Calculated properties

[GGA-PBEsol] antipolar orthorhombic (Pbca) Hf0.5Zr0.5O2 with Ho on 18.8% of the cation sites and compensating vacancies on 4.69% of the O sites, stress-free, one quasi-random Hf13Zr13Ho6O61 cell (remark: not checked against measurements; the antipolar phase is strongly distorted; a more distorted form of the stress-free antipolar phase is lower): minimum pseudocubic lattice parameter = 5.090 angstrom, b_pc (a_pc ≤ b_pc ≤ c_pc) = 5.135 angstrom, longest cell edge in the pseudocubic setting = 5.211 angstrom
[r²SCAN] HfO₂:Lu (Pca2₁, 6.25% cation-site substitution, 1.56% of O sites vacant for charge balance), 0% biaxial strain relative to the polar phase's (111) plane, lowest-energy orientation for this phase, one Hf₃₀Lu₂O₆₃ SQS cell (remark: not checked against measurements): minimum pseudocubic lattice parameter = 5.041 angstrom, b_pc (a_pc ≤ b_pc ≤ c_pc) = 5.090 angstrom, longest cell edge in the pseudocubic setting = 5.250 angstrom
[r²SCAN] ZrO₂:La (Pca2₁, 6.25% cation-site substitution, 1.56% of O sites vacant for charge balance), -1% biaxial strain relative to the polar phase's (001) plane, lowest-energy orientation for this phase, one Zr₃₀La₂O₆₃ SQS cell (remark: not checked against measurements): minimum pseudocubic lattice parameter = 5.048 angstrom, b_pc (a_pc ≤ b_pc ≤ c_pc) = 5.177 angstrom, longest cell edge in the pseudocubic setting = 5.264 angstrom
[HSE] monoclinic (P21/c) Hf0.5Zr0.5O2 with Ga on 6.25% of the cation sites and P on 6.25% of the cation sites, stress-free, one quasi-random Hf14Zr14Ga2P2O64 cell (remark: not checked against measurements): minimum pseudocubic lattice parameter = 5.092 angstrom, b_pc (a_pc ≤ b_pc ≤ c_pc) = 5.158 angstrom, longest cell edge in the pseudocubic setting = 5.358 angstrom
[GGA-PBEsol] polar orthorhombic (Pca21) HfO2 with Y on 6.25% of the cation sites and Nb on 6.25% of the cation sites, clamped to the polar phase's (001) plane at 0% biaxial strain, in its own lowest orientation, one quasi-random Hf28Y2Nb2O64 cell (remark: not checked against measurements): minimum pseudocubic lattice parameter = 5.029 angstrom, b_pc (a_pc ≤ b_pc ≤ c_pc) = 5.054 angstrom, longest cell edge in the pseudocubic setting = 5.236 angstrom
[r²SCAN] vacancy-compensated Ca-doped ZrO₂ (monoclinic, P21/c) with 6.25% Ca on cation sites and 3.12% vacancies on O sites, 0% biaxial strain relative to the polar phase's (001) plane, lowest-energy orientation for this phase, one Zr₃₀Ca₂O₆₂ SQS cell (remark: not checked against measurements): minimum pseudocubic lattice parameter = 5.101 angstrom, b_pc (a_pc ≤ b_pc ≤ c_pc) = 5.239 angstrom, longest cell edge in the pseudocubic setting = 5.364 angstrom
[r2SCAN+rVV10] polar orthorhombic (Pca21) ZrO2 with Nd on 6.25% of the cation sites and compensating vacancies on 1.56% of the O sites, clamped to the polar phase's (111) plane at +2% biaxial strain, in its own lowest orientation, one quasi-random Zr30Nd2O63 cell (remark: not checked against measurements): minimum pseudocubic lattice parameter = 5.126 angstrom, b_pc (a_pc ≤ b_pc ≤ c_pc) = 5.153 angstrom, longest cell edge in the pseudocubic setting = 5.335 angstrom
[r²SCAN] antipolar orthorhombic (Pbca) ZrO2 with Al on 6.25% of the cation sites and Ta on 6.25% of the cation sites, clamped to the polar phase's (001) plane at 0% biaxial strain, in its own lowest orientation, one quasi-random Zr28Al2Ta2O64 cell (remark: not checked against measurements): minimum pseudocubic lattice parameter = 4.998 angstrom, b_pc (a_pc ≤ b_pc ≤ c_pc) = 5.030 angstrom, longest cell edge in the pseudocubic setting = 5.295 angstrom
[r2SCAN+rVV10] antipolar orthorhombic (Pbca) Hf0.5Zr0.5O2 with Sr on 3.12% of the cation sites and compensating vacancies on 1.56% of the O sites, clamped to the polar phase's (111) plane at +1% biaxial strain, in its own lowest orientation, one quasi-random Zr16Hf15SrO63 cell (remark: not checked against measurements): minimum pseudocubic lattice parameter = 5.057 angstrom, b_pc (a_pc ≤ b_pc ≤ c_pc) = 5.111 angstrom, longest cell edge in the pseudocubic setting = 5.280 angstrom
[GGA-PBEsol] charge-compensated Y-doped HfO₂, space group Pbcn (No. 60), 6.25% cation-site doping, 1.56% of O sites vacant, -2% biaxial strain relative to the polar phase's (001) plane, lowest-energy orientation for this phase, one Hf₃₀Y₂O₆₃ SQS cell (remark: not checked against measurements): minimum pseudocubic lattice parameter = 4.932 angstrom, b_pc (a_pc ≤ b_pc ≤ c_pc) = 5.136 angstrom, longest cell edge in the pseudocubic setting = 5.696 angstrom
[DFT-LDA] ZrO₂:La (Pca2₁, 12.5% cation-site substitution, 3.12% of O sites vacant for charge balance), -2% biaxial strain relative to the polar phase's (001) plane, lowest-energy orientation for this phase, one Zr₂₈La₄O₆₂ SQS cell (remark: not checked against measurements; the best-oriented polar phase is strongly distorted): minimum pseudocubic lattice parameter = 4.992 angstrom, b_pc (a_pc ≤ b_pc ≤ c_pc) = 5.099 angstrom, longest cell edge in the pseudocubic setting = 5.266 angstrom
[r2SCAN+rVV10] antipolar o-Hf₀.₅Zr₀.₅O₂ (Pbca) with 6.25% of cation sites occupied by Sr and 12.5% by Ta, cell and ions relaxed to zero stress, single Hf₁₃Zr₁₃Ta₄Sr₂O₆₄ SQS cell (remark: not checked against measurements): minimum pseudocubic lattice parameter = 5.026 angstrom, b_pc (a_pc ≤ b_pc ≤ c_pc) = 5.081 angstrom, longest cell edge in the pseudocubic setting = 5.254 angstrom
[DFT-LDA] antipolar orthorhombic (Pbca) Hf0.5Zr0.5O2 with Zn on 3.12% of the cation sites and compensating vacancies on 1.56% of the O sites, clamped to the polar phase's (001) plane at 0% biaxial strain, in its own lowest orientation, one quasi-random Zr16Hf15ZnO63 cell (remark: not checked against measurements): minimum pseudocubic lattice parameter = 4.995 angstrom, b_pc (a_pc ≤ b_pc ≤ c_pc) = 5.015 angstrom, longest cell edge in the pseudocubic setting = 5.190 angstrom
[DFT-LDA] Ti-doped polar orthorhombic ZrO₂ (Pca2₁) with Ti on 12.5% of cation sites, 0% biaxial strain relative to the polar phase's (111) plane, lowest-energy orientation for this phase, one Zr₂₈Ti₄O₆₄ SQS cell (remark: not checked against measurements): minimum pseudocubic lattice parameter = 4.966 angstrom, b_pc (a_pc ≤ b_pc ≤ c_pc) = 4.996 angstrom, longest cell edge in the pseudocubic setting = 5.190 angstrom
[GGA-PBEsol] ZrO₂:Be (Pca2₁, 3.12% cation-site substitution, 1.56% of O sites vacant for charge balance), 0% biaxial strain relative to the polar phase's (001) plane, lowest-energy orientation for this phase, one Zr₃₁BeO₆₃ SQS cell (remark: not checked against measurements): minimum pseudocubic lattice parameter = 5.068 angstrom, b_pc (a_pc ≤ b_pc ≤ c_pc) = 5.069 angstrom, longest cell edge in the pseudocubic setting = 5.253 angstrom
[DFT-LDA] antipolar o-ZrO₂ (Pbca) with 3.12% of cation sites occupied by Mg and 3.12% by Mo, cell and ions relaxed to zero stress, single Zr₃₀MgMoO₆₄ SQS cell (remark: not checked against measurements): minimum pseudocubic lattice parameter = 4.977 angstrom, b_pc (a_pc ≤ b_pc ≤ c_pc) = 5.024 angstrom, longest cell edge in the pseudocubic setting = 5.199 angstrom